r2SCAN+rVV10 predicts that a surface Zn atom (bonded to 3 O, and to I of the adsorbate; 1.2 Å below the adsorbate-free surface's top heavy atom; one of 2 alike) beside reacted SiH2I2 (split into SiH2 (on O) and 2 × I (on Zn)) on hydroxylated w-ZnO(0001) with a bridging OH coverage of 5.6 nm⁻² (θ = 0.92 nm⁻²) (remark: the slab has an unscreened polarization field; other products may be lower) has a shortest Zn–O bond length of 1.94 Å, a longest Zn–O bond length of 2.00 Å and a Zn–I(ads) bond length of 2.62 Å.